First-principles data

crystal & symmetry & system & method & remark & result \\
\hline
Ca$_4$Ni & #166 & point defect Cu$_\text{Ni}$, 1/7 substitution & r²SCAN & - & lattice constant a 7.913 Å; lattice parameter c 9.687 Å; doped-site bond distance d$_{avg}$, averaged over the 6 nearest neighbours 2.873 Å; volume change per atom 0.985 % \\
SnGe2Te3 & P3m1 & neutral Ge vacancy (site 1 of 2), 24-atom cell, from the pure elements & r2SCAN+rVV10 & doubtful & defect formation energy 0.1 eV \\